formula & system & functional & remark & ground-state Bader charge of W [e] & net Bader charge of the core-ionized tungsten atom, core-hole charge included [e] \\
\hline
W(110)-(2×1) with 0.5 ML of O in threefold hollow sites & surface W atom (bonded to O and 10 W, and to N of the adsorbate; 1.0 Å below the adsorbate-free surface's top heavy atom) beside the adsorbed product of the step SiH3(NiPr2) → SiH3* + NiPr2*, coverage 0.88 × 10¹⁴ cm⁻² & r2SCAN on r2SCAN+rVV10 geometries & the product may have lower forms & 0.70 & 0.17 \\